DFT results

amorphous InGaZnO_x (In/Ga/Zn molar ratio 5/1/3), In atom (bonded to 6 O at 2.10 to 2.33 Å), pristine, quenched model 6 by LAK on r²SCAN geometries (remark: such values missed their lab check, which had only other elements; a learned potential made the glass) -> QCC C_Q for In-115 161 MHz
amorphous InGaZnO_x (In/Ga/Zn molar ratio 2/1/1), Zn atom (bonded to 4 O; 2.89 Å from the defect) at interstitial H (charge +1; as a hydroxyl; nearest metals Zn at 2.5 Å, In at 2.6 Å, Zn at 2.7 Å, Ga at 2.9 Å and Zn at 2.9 Å) by DFT-r2SCAN (remark: not checked against measurements; a learned potential made the glass; includes a lasting rearrangement of the glass; without the cell's charged background, about 0.2 eV higher per unit of positive charge; with the core hole its sign may differ) -> ΔE_B(Zn 1s, initial state) with respect to the pristine-film Zn average -0.11 eV, Zn 1s binding energy shift without final-state effects, relative to the same atom in the absence of the defect 0.03 eV